Calculated properties

Calculations on LaRhAl2 (space group Cmcm) with DFT-r2SCAN yield a first-neighbor distance r(Rh–Al) of 2.57 Å and a first-neighbor distance r(La–Rh) of 2.80 Å.
With r2SCAN+rVV10, we obtain for C16H13NO2 (space group P-1) a first-neighbor distance r(C–H) of 1.08 Å, a first-neighbor distance r(C–N) of 1.29 Å, a first-neighbor distance r(C–O) of 1.36 Å and a shortest C–C distance of 1.37 Å.